RPBE at r2SCAN's lattice gives interstitial O in monoclinic HfO2 (P21/c) (charge -2, C1 symmetry, atom: the defect's O, with 3 Hf and 4 O as neighbours) a single-atom (Einstein) wavenumber (stiffest axis, with all other atoms held) of 593 cm-1.
DFT-r2SCAN predicts that an interstitial hydrogen atom in low quartz (SiO₂) (charge -1, C1 symmetry, atom: the defect's H, with 1 Si as neighbours) has a single-atom (Einstein) wavenumber (stiffest axis, with all other atoms held) of 2017 cm-1, a single-atom (Einstein) wavenumber (middle axis, with all other atoms held) of 1237 cm-1 and a single-atom (Einstein) wavenumber (softest axis, with all other atoms held) of 1000 cm-1.